Within HISS, a Si dangling bond (backed by two Si and one Ge) with added OH near the interface of HfO2/SiO2 on Si0.5Ge0.5(001) strained to Si (0.6 Å into the Si0.5Ge0.5 from interface 1, the upper (001) face of Si0.5Ge0.5 against SiO2) (remark: one site in one model; the site was built around H, so may be tight; a lower structure may be missing; its depth differs with its charge; not checked against measurements) is found to have a binding energy (positive if bound) relative to a free OH radical (charge 0 before and after) of 4.73 eV, a binding energy (positive if bound) relative to a free OH radical (Fermi level at the VBM of Si0.5Ge0.5) of 4.73 eV, a binding energy (positive if bound) relative to a free OH radical (Fermi level at mid-gap of Si0.5Ge0.5) of 4.73 eV and a binding energy (positive if bound) relative to a free OH radical (Fermi level at the CBM of Si0.5Ge0.5) of 4.36 eV.
A vanadium substitutional on B in zinc-blende BN (charge 0, spin 1, about Td symmetry, nucleus: N with 3 B at 1.52 Å and 1 V at 1.83 Å, 1.83 Å from the atom with the most spin, mean of 4 alike) was studied in HSE, where its net p spin on the atom (in its PAW sphere) equals -0.016 electrons.
a shorted capacitor of polar (Pca21) Hf0.5Zr0.5O2 (001) between Mo(110) electrodes (8 cation planes thick, ordered alloy, bcc Mo strained to fit the film, abrupt single-domain model, polarization counted from cubic fluorite, with Zr in place of all the outermost cations at its top interface, polarized toward the top interface, planes counted from the interface that the polarization points away from) was studied in r2SCAN+rVV10 (remark: not checked against measurements), where its density of states at the Fermi level in cation plane 7 equals 0.0067 per eV per cation and its density of states at the Fermi level in cation plane 8 equals 0.14 per eV per cation.
V_O near the interface of amorphous Al2O3 deposited on monolayer MoS2 (depth 2.6 Å in a-Al2O3 from interface 2, 3-fold Al-coordinated site, EF = EV(1L-MoS2), O2 molecule as reference) was studied in HISS (remark: one site in one model; a nearby site is lower; a lower state of another sort isn't counted; not converged with the cell's size; a lower structure may be missing; not checked against measurements), where its formation energy (charge +2) equals 2.24 eV.
Within r2SCAN on r2SCAN+rVV10 geometries, the reaction Si-O + H2 → Si-H + H-O of one molecule with one Si-O bond in low-density amorphous SiO2 (one typical bond, r = 1.61 Å, θ(Si–O–Si) = 146°, nearest neighbors of attacked Si: 4 O, of leaving O: 2 Si) (remark: barely checked against measurements; the glass is a bond-switching model; probably about 0.2 eV too low, to judge by coupled cluster on molecules; the attacked bond doesn't fully break) is found to have a transition-state energy (relative to the free gas and the empty glass) of 2.63 eV and an activation barrier (from the molecule's lowest state beside the bond) of 2.63 eV.
An In atom (bonded to 5 O; to 6 O without the defect; 2.58 Å from the defect) at an O vacancy (charge 0; the missing O was bonded to 2 In and 2 Ga; nearest metals In at 1.8 Å, Ga at 2.1 Å, Ga at 2.1 Å, In at 2.6 Å and Ga at 3.3 Å) in amorphous In-Ga oxide (In:Ga = 1:2) was studied in r²SCAN (remark: not checked against measurements; a learned potential made the glass; with the core hole its sign may differ), where its initial-state In 1s binding-energy shift (relative to its element's mean in the defect-free film) equals 0.18 eV and its initial-state In 1s binding-energy shift (relative to the same atom without the defect) equals 0.36 eV.
Within rev-vdW-DF2 on r2SCAN+rVV10 geometries, the reaction Al-N + H2 → Al-H + H-N of one molecule with one Al-N bond in glassy Al3O3N (one typical bond, r(Al–N) = 1.97 Å, CN(attacked Al) = 3 O + 2 N, CN(leaving N) = 4 Al, θ at N = 88°, 98°, 124° relative to the bond) (remark: barely checked against measurements; a learned potential made the glass; other bonds change too; probably about 0.2 eV too low, to judge by coupled cluster on molecules; the search is unsure in glasses with a metal) is found to have a transition-state energy (relative to the free gas and the empty glass) of 2.62 eV and an activation barrier (from the molecule's lowest state beside the bond) of 1.68 eV.
Within optB88-vdW//rev-vdW-DF2, the surface step Ru(acac)2(CO)2* → Ru(CH3C(O)CHC(CH2)O)(acac)(CO)2* + H* on a slab of Ru(10-15) carrying 10.6 preadsorbed B atoms per nm² (1.69 nm² cell, acac: acetylacetonate) (remark: the same calculation in rev-vdW-DF2 missed its lab check on clean surfaces' barriers; the search may have missed a lower arrangement of the layer; the clean surface was searched harder than the layer; it binds differently on the clean surface) is found to have an energy of the transition state less that on the clean surface, both relative to the gas of 0.63 eV.
Within TASK on r2SCAN geometries, GaSb (F-43m) with Si on 6.25% of the Sb sites (1.1×10²¹ cm⁻³) (periodic array of neutral dopants, at the undoped r2SCAN+rVV10 lattice, no spin-orbit coupling) (remark: not checked against measurements) is found to have a dopant scattering potential for holes (rms matrix element times cell volume, between states 0.73 Å⁻¹ apart and 0.32 eV from the band edge) of 19 eV Å³.
Within PBEsol ΔSCF on HSE06 geometries, a Hf atom (bonded to 1 H at 1.98 Å and 6 O at 2.03 to 2.30 Å; bonded to the added H; 5.7 Å into the amorphous HfO2 from the other interface) at interstitial H (charge -1; 4.2 Å into the amorphous HfO2 from the interface) in a stack of amorphous HfO2 on amorphous Al2O3 (remark: atoms' shifts narrowly missed their lab check; one small model of the interface; includes a wider rearrangement of the stack; the frozen core made Hf's shifts 21% too large in test molecules) is found to have a core-level Hf 4f binding-energy shift (relative to the mean line inside the amorphous HfO2 without the defect) of -0.52 eV, an initial-state part of the Hf 4f shift (relative to the mean line inside the amorphous HfO2 without the defect) of -0.49 eV and a final-state (screening) part of the Hf 4f shift (relative to the mean line inside the amorphous HfO2 without the defect) of -0.03 eV.
A Zn atom (bonded to 4 O at 1.93 to 2.09 Å) in amorphous Ga-Zn oxide (Ga:Zn = 1:1) (defect-free, quenched sample 5) was studied in LAK on r2SCAN geometries (remark: such values missed their lab check; a learned potential made the glass), where its quadrupole coupling C_Q of ⁶⁷Zn equals 21.9 MHz.
A C atom (in C2H6Al; bonded to 3 H and Al) of the adsorbed product of the step AlMe3 → AlMe2* + Me* on pristine Rh(111) (1.01 nm⁻² coverage) was studied in r2SCAN ΔSCF on r2SCAN+rVV10 geometries (remark: its lab check passed, but had no case like this; the product may have lower forms), where its core-level C 1s binding energy (from the Fermi level, calibrated to one measured line) equals 283.44 eV.
An O atom (neighbours Ga at 1.81 Å (which has 3 O), Zn at 1.93 Å (4 O), Zn at 1.98 Å (4 O); 2.87 Å from the defect) at an O vacancy holding one H (charge +1; as H on metal; the missing O was bonded to 1 Ga and 3 Zn; nearest metals Zn at 1.9 Å, Ga at 2.0 Å, Zn at 2.0 Å, Zn at 2.4 Å and Zn at 3.1 Å) in a-Ga-Zn-O (cation ratio Ga:Zn = 1:5) was studied in LAK on r2SCAN geometries (remark: such values missed their lab check; a learned potential made the glass), where its quadrupole coupling C_Q of ¹⁷O equals 4.75 MHz and its field-gradient asymmetry η equals 0.13.
Within r2SCAN+rVV10, Pd at an interstitial site in tetragonal ordered Mg0.5Zn0.5Se in P-4m2, No. 115 (atomically ordered alloy) is found to have a distance from the Pd atom to its nearest neighbour, Zn (charge +1) of 2.62 Å.
Within DD-r2SCAN, the Si–W complex (Si_{Hf}–W_{Hf}) in monoclinic HfO2 in P21/c, No. 14 (net magnetization 1 μB (q = -1), 2 μB (q = -2), metastable geometry for q = -2) (remark: may be a broken-symmetry spin state; such values missed their lab check) is found to have a relaxation energy (charge -1, from the geometry of charge -2) of 1.26 eV, a Huang Rhys factor (charge -1, from the geometry of charge -2) of 23, an effective phonon energy (charge -1, along the -1/-2 configuration coordinate) of 49 meV, a relaxation energy (charge -2, from the geometry of charge -1) of 1.06 eV, a Huang Rhys factor (charge -2, from the geometry of charge -1) of 21 and an effective phonon energy (charge -2, along the -1/-2 configuration coordinate) of 44 meV.
A Ge atom (bonded to 3 Si at 2.40 to 2.49 Å; 2.1 Å from the defect's centre; 7.8 Å into the Si0.5Ge0.5 from the other interface) at a Si vacancy (charge -1; spin moment 1 μB; 7.7 Å into the Si0.5Ge0.5 from the interface) in a stack of coherent epitaxial Si0.5Ge0.5 film on Si(001) was studied in PBEsol ΔSCF on HSE06 geometries (remark: atoms' shifts narrowly missed their lab check; one small model of the interface; the mean of any spin-split line), where its core-level Ge 2p binding-energy shift (relative to the mean line inside the Si0.5Ge0.5 without the defect) equals -0.76 eV.
Within r²SCAN, Ar at the Σ19 symmetric tilt grain boundary of bcc Mo with boundary plane (116) and tilt axis [1-10] (area per solute atom of 0.61 nm²) (remark: only its sign was checked against measurements) is found to have a Rice-Wang change in the work of separation per solute atom (negative if embrittling) (solute at its most stable site on either fracture surface) of -5.69 eV and a change in the work of separation per area (solute at its most stable site on either fracture surface) of -1.49 J/m².
Within r²SCAN, Sb-site-doped GaSb (F-43m) with 2.7×10²⁰ Si atoms per cm³ (1.56% of that sublattice) (ordered neutral dopants, lattice constants fixed at pristine r2SCAN+rVV10 values) (remark: the same calculation in HSE06 missed its lab check) is found to have a change from spin-orbit coupling in the optical effective mass (undoped host with as many holes in rigid bands) of 24 %.
Within RPBE, Sc at the coincidence boundary between Mo (110) and TiN (001) (0.84 nm² of interface per solute atom, surface cell ratio 12:10, relative rotation 26.2°, residual TiN strain -1.9% / -4.1%) (remark: the same calculation in r2SCAN missed its lab check; an idealized interface, with no sites tried inside the TiN; the fracture surfaces are metastable) is found to have a Rice-Wang change in the work of separation per solute atom (negative if embrittling) (solute on the TiN fracture surface) of 2.67 eV.
Zn dissolved in cubic Nb in Im-3m, No. 229 was studied in PBEsol on r2SCAN geometries (remark: the same calculation in r2SCAN missed its lab check), where its equilibrium activation energy of diffusion as an interstitial, from its most stable site equals 3.29 eV.
Within PBEsol on HSE06 geometries, the Si–Ti complex (Si_{Hf}–Ti_{Hf}) in hafnon (HfSiO4) (charge +1, spin 1/2, about C1 symmetry, nucleus: O with 2 Si at 1.65 to 1.72 Å, 2.68 Å from the atom with the most spin) is found to have an isotropic ¹⁷O hyperfine coupling a of -2.60 MHz, an axial ¹⁷O hyperfine coupling b (A∥ = a + 2b) of -8.24 MHz, a quadrupole coupling eQVzz/h of ¹⁷O of -6.56 MHz and a net spin on the atom (in its Voronoi cell) of 0.050 electrons.
Within PBEsol on HSE06 geometries, a Sc substitutional on Si in 3C-SiC (3C polytype, charge 0, spin 1/2, about C3v symmetry, nucleus: C with 4 Si at 1.88 to 1.89 Å, 2.82 Å from the atom with the most spin, mean of 3 alike) is found to have an isotropic ¹³C hyperfine coupling a of 6.29 MHz, an axial ¹³C hyperfine coupling b (A∥ = a + 2b) of 6.23 MHz and a net spin on the atom (in its Voronoi cell) of 0.057 electrons.
Within r2SCAN ΔSCF, the vacancy–vacancy complex (Va_{O}–Va_{O}) in α-quartz GeO2 in P3121, No. 152 (charge +2, atom: Ge with 4 O at 1.72 to 1.92 Å, part of the defect) (remark: such values missed their lab check) is found to have a final-state (screening) part of the Ge 2p shift (relative to the perfect crystal) of -0.06 eV.
An O atom (neighbours Ga at 1.86 Å (which has 4 O), Ga at 1.91 Å (4 O), Ga at 2.03 Å (4 O); 1.69 Å from the defect) at an O vacancy (charge +2; the missing O was bonded to 3 Ga; nearest metals Ga at 2.2 Å, Ga at 2.3 Å, Ga at 2.3 Å, Ga at 3.4 Å and In at 3.4 Å) in a-In-Ga-O (cation ratio In:Ga = 1:5) (convolved with a 1 eV broadening function, energies calibrated on the observed peak of ZnO) was studied in r2SCAN with a full core hole (remark: not checked against measurements; a learned potential made the glass), where its peak cross-section of the O K-edge absorption (1st of 2 peaks) equals 1.41 Mb and its peak cross-section of the O K-edge absorption (2nd of 2 peaks) equals 0.45 Mb.